Simulation summary

Zr2PdNi3Al2 [P3m1] by MACE-MPA-0 (machine-learned potential) → atomic volume 15.4 Å^3/atom
NiAg [R-3m] by PBEsol → atomic volume 13.6 Å^3/atom